DFT results

formula, space group, method, result
Ni2Pt3, #166, r2SCAN, largest spin moment within a sphere 1.11 μB
Sc5MnPt6, #71, r2SCAN, largest spin moment within a sphere 4.30 μB
VRh2Pd, #123, r2SCAN, largest spin moment within a sphere 0.88 μB
CrRh6Al, #123, r2SCAN, largest spin moment within a sphere 2.45 μB
MnSn2SbO8, Cmmm, r²SCAN+U, largest spin moment within a sphere 3.37 μB
PdPaS3, #14, r2SCAN, largest spin moment within a sphere 0.27 μB; best other order less best altermagnet -20 meV per magnetic atom
K2PbMnCl6, #12, r²SCAN+U+rVV10, largest spin moment within a sphere 4.48 μB
fingerite (Cu11V6O26), -, r2SCAN, largest spin moment within a sphere 0.66 μB
K2MnSe2, #72, r²SCAN+rVV10, largest spin moment within a sphere 4.16 μB
CsCeMnO3, #63, r²SCAN+U, largest spin moment within a sphere 3.85 μB; best other order less best altermagnet -16 meV per magnetic atom
Ni2Pd5Al, #55, r2SCAN, largest spin moment within a sphere 1.03 μB; best other order less best altermagnet -31 meV per magnetic atom
ordered K0.5Na1.5USe3, #12, r²SCAN+rVV10, largest spin moment within a sphere 1.96 μB